First-principles data

OH-terminated amorphous SiO2 (4.1 OH/nm²), reaction O-H* + O-GeI3* → (O)2GeI2* + HI (later ligand exchange; following O-H* + GeI4 → O-GeI3* + HI; the grafted Ge is bonded to one O of the surface), 1.45 nm² simulation cell by rev-vdW-DF2//r2SCAN+rVV10 (remark: r2SCAN+rVV10 missed its lab check on barriers; one patch of a glass that a learned potential made) → reaction barrier 1.45 eV, reverse activation barrier measured from the adsorbed final state 0.67 eV